Computed values

- orthorhombic AuIn3Bi3 (Fmm2), on the lattice of CuIn3Bi3: DFT-PBEsol mean distance to the nearest neighbour 3.106 Å, mean distance from the Au site to its 12 nearest neighbours 3.108 Å
- trigonal GeBi2Sb2Se7 (P-3m1): r2SCAN+rVV10 density 6.587 g/cm³, mean distance to the nearest neighbour 2.839 Å, lattice constant a 4.064 Å, lattice constant c 22.68 Å, mean distance from the Se site to its first shell of neighbours 2.905 Å